Q: What does GGA-PBE give for CuZn2O3 (Imm2, no. 44)?
A: The volume per atom is 12 Å³/atom.

Q: What does GGA-PBEsol give for an isolated sheet of ordered TiTe1.5S0.5 (-1.5% in-plane biaxial strain)?
A: The density of states within about 0.2 eV of the Fermi energy is 0.664 states/eV per atom, the E(ε) − E(0) is 3.649 meV atom⁻¹ and the average in-plane stress σ_2D (+ tensile, − compressive) is -1.170 N/m.

When unstrained CdTe (hexagonal, P63mc) is measured, a = 4.57, c = 7.47 Å. When unstrained CdTe (wurtzite, P63mc) is measured, the density is 5.9 g/cm³ (300 K).
Q: What does GGA-PBEsol give for wurtzite CdTe (+2% (11-20) biaxial strain)?
A: The lattice parameter along the a axis is 4.633 Å, the lattice constant c is 7.670 Å, the mass per unit volume is 5.704 g/cm^3, the mean nearest-neighbour distance is 2.824 Å, the minimum first-shell distance around Te is 2.824 Å and the maximum distance from Te to its first-shell neighbors is 2.845 Å.

Task: estimate the PBE+U result for KCrMnO4 (Pnma, no. 62).
Answer: volume per atom 12 Å³/atom